Computed values

We ran MVS on PtAgF6 (space group R-3) and found that its DOS within ~0.2 eV of EF is 1.075 states/eV per atom.
We ran HSE06 on Pd4Ag2Au (space group Immm) and found that its DOS within ~0.2 eV of EF is 0.391 states/eV per atom.
We ran LAK on Ti2Sn (space group P63/mmc) and found that its DOS within ~0.2 eV of EF is 0.421 states/eV per atom.
We ran optPBE-vdW on Nb₄W₂CoNi (space group #166) and found that its DOS within ~0.2 eV of EF is 0.890 states/eV per atom, its spin polarization near EF is 17.56 % and its largest local magnetic moment (spin contribution) is 1.010 μB.
We ran HSE06 on Hf₅Ir (space group #12) and found that its DOS within ~0.2 eV of EF is 0.721 states/eV per atom.
We ran r2SCAN on Ti₂Co₃Ir (space group #166) and found that its DOS within ~0.2 eV of EF is 1.324 states/eV per atom.
When WC-type zirconium monotelluride (+2.4% strain applied along the [11-20] axis) is calculated with HSE06, the DOS within ~0.2 eV of EF is 0.094 states/eV per atom.
When ZrMn₂Zn₃ (space group #123) is calculated with rev-vdW-DF2+SOC (remark: not the ground state), the DOS within ~0.2 eV of EF is 0.591 states/eV per atom, the largest local magnetic moment (spin contribution) is 2.979 μB and the maximum absolute site-resolved orbital moment m_orb is 0.008 μB.
When IrGe (space group Pnma) (at 9 GPa) is calculated with r2SCAN, the DOS within ~0.2 eV of EF is 0.480 states/eV per atom.
We ran r2SCAN on SrPbZrVO₆ (space group #216) (cell parameters taken from SrCaZrVO₆) and found that its DOS within ~0.2 eV of EF is 0.327 states/eV per atom, its spin polarization near EF is 100 % and its largest local magnetic moment (spin contribution) is 0.964 μB.
We ran optB86b-vdW on InPd₆Te (space group #123) (-1% strain applied along the [110] axis) and found that its DOS within ~0.2 eV of EF is 0.542 states/eV per atom.
When antiperovskite Sc₃InN (space group #221) (+1% strain applied along the [001] axis) is calculated with PBEsol, the DOS within ~0.2 eV of EF is 0.468 states/eV per atom, the strain energy Es is 1.047 meV atom⁻¹ and the uniaxial stress (+ tensile, − compressive) is 2.039 GPa.